Computed values

MgHf3Ru2 (P4/mmm)
functional: DFT-r2SCAN
L* (CIELAB colour): 80
a* value: 0.00
CIE b*: 8
chroma (C*_ab): 8

K2CoBr6 (R-3m)
functional: r2SCAN+U+rVV10
L* (CIELAB colour): 34
a* value: -1
CIE b*: -22
chroma (C*_ab): 22

Sc2Ir5B2P (P4/mbm)
functional: DFT-r2SCAN
L* (CIELAB colour): 77
a* value: -3
CIE b*: 1
chroma (C*_ab): 3

AgTeSe2 (Pmn21)
functional: r2SCAN+rVV10
L* (CIELAB colour): 62
a* value: 2
CIE b*: 0.00
chroma (C*_ab): 2

TaAlSi (Fdd2)
functional: DFT-r2SCAN
L* (CIELAB colour): 75
a* value: 1
CIE b*: 5
chroma (C*_ab): 5

PaHTeBr (R3m)
functional: r2SCAN+rVV10
L* (CIELAB colour): 63
a* value: -6
CIE b*: 0.00
chroma (C*_ab): 6

Sr3Pt3Zn8 (Immm)
functional: DFT-r2SCAN
L* (CIELAB colour): 81
a* value: 1
CIE b*: 8
chroma (C*_ab): 8

Ti2GaAl2 (P4/m)
functional: DFT-r2SCAN
L* (CIELAB colour): 76
a* value: 0.00
CIE b*: 2
chroma (C*_ab): 2

HfRuIrIn (F-43m)
functional: DFT-r2SCAN
L* (CIELAB colour): 75
a* value: 6
CIE b*: 6
chroma (C*_ab): 9

Sc6BiAs2P3 (C2/m)
functional: DFT-r2SCAN
L* (CIELAB colour): 69
a* value: 2
CIE b*: -1
chroma (C*_ab): 2

MgRh3Al2 (P-3m1)
functional: DFT-r2SCAN
L* (CIELAB colour): 77
a* value: 1
CIE b*: 3
chroma (C*_ab): 3

KCoOsP2 (I-4m2)
functional: DFT-r2SCAN
L* (CIELAB colour): 72
a* value: -5
CIE b*: 2
chroma (C*_ab): 5

Sr3Ni7B2 (R-3m)
functional: DFT-r2SCAN
L* (CIELAB colour): 77
a* value: 0.00
CIE b*: 7
chroma (C*_ab): 7

Ti6TaIr5 (Immm)
functional: DFT-r2SCAN
L* (CIELAB colour): 83
a* value: -2
CIE b*: 8
chroma (C*_ab): 8

V2MoAl (P4/mmm)
functional: DFT-r2SCAN
L* (CIELAB colour): 82
a* value: 2
CIE b*: 5
chroma (C*_ab): 5

Ag2AuTe2 (C2/m)
functional: r2SCAN+rVV10
L* (CIELAB colour): 71
a* value: 4
CIE b*: 2
chroma (C*_ab): 4

Ti2Cu4GaAl (P4/mmm)
functional: DFT-r2SCAN
L* (CIELAB colour): 68
a* value: 6
CIE b*: 2
chroma (C*_ab): 6

Sc3InO (Imma)
functional: DFT-r2SCAN
L* (CIELAB colour): 74
a* value: 3
CIE b*: -2
chroma (C*_ab): 4

Fe3Pt4Ag (P4/mmm)
functional: DFT-r2SCAN
L* (CIELAB colour): 82
a* value: -1
CIE b*: 1
chroma (C*_ab): 1

TiMn2Co5 (I4/mmm)
functional: DFT-r2SCAN
L* (CIELAB colour): 78
a* value: 3
CIE b*: -3
chroma (C*_ab): 5

Sc3BiSb2 (Immm)
functional: r2SCAN+rVV10
L* (CIELAB colour): 73
a* value: 1
CIE b*: 0.00
chroma (C*_ab): 1

Hf3PtCu2Zn3 (P-62m)
functional: DFT-r2SCAN
L* (CIELAB colour): 82
a* value: -6
CIE b*: 6
chroma (C*_ab): 8

Ti2Fe3Al (P4/mmm)
functional: DFT-r2SCAN
L* (CIELAB colour): 79
a* value: 0.00
CIE b*: -3
chroma (C*_ab): 3

Ca2Pd2Au (C2/c)
functional: DFT-r2SCAN
L* (CIELAB colour): 76
a* value: 4
CIE b*: 2
chroma (C*_ab): 4